Simulation summary

Task: estimate the r2SCAN result for monoclinic Sb₇O₅F₁₁ (space group C2, monoclinic).
Answer: computed VBM–CBM gap 3.98 eV

Q: What does PBEsol give for tetragonal copper zirconium antimonide (CuZr₂Sb₃) (space group P4̄m2, tetragonal) (+2% biaxial strain in (001), no Poisson relaxation)?
A: The DOS near E_F (about ±0.2 eV) is 0.574 states/eV per atom, the total energy per atom referenced to zero strain is 11.51 meV atom⁻¹ and the mean in-plane normal stress in the tension-positive convention is 4.255 GPa.

Task: estimate the r2SCAN+rVV10 result for WMo2Se2Te4 (space group P3m1).
Answer: E_form -0.36 eV atom⁻¹

Task: estimate the r2SCAN result for rhombohedral Sc₄RhPt₂Ga intermetallic (space group R3̄m, rhombohedral).
Answer: E_form -1.09 eV atom⁻¹

Q: What does evGW0@r2SCAN give for orthorhombic Sc₂VAsO₈ (space group Amm2, orthorhombic) (+0.75% isotropic strain within the (001) plane)?
A: The energy at which optical absorption first reaches 10 per micrometre is 6.788 eV, the reflectance R at λ = 589 nm is 8.742 %, the optical constant n at 589 nm is 1.840, the extinction coefficient k at 589 nm is 0.000, the optical constant n at 193 nm is 2.338 and the extinction coefficient k at 193 nm is 0.020.

Q: What does SCAN give for rhombohedral VPd₂Au intermetallic (space group R3̄m, rhombohedral) (remark: doubtful: it includes the strain energy of another functional's geometry)?
A: The relative energy vs. the P4/mmm polymorph is 73.12 meV atom⁻¹.

Task: estimate the PBEsol result for tetragonal potassium calcium iodide (K₂CaI₄) (space group I4/mmm, tetragonal).
Answer: lowest ω_opt(Γ) (< 0 if imaginary) -33.18 cm^-1

Task: estimate the AM05 result for Ca3RhCu (space group P21/m) (remark: doubtful).
Answer: DOS near E_F (about ±0.2 eV) 0.361 states/eV per atom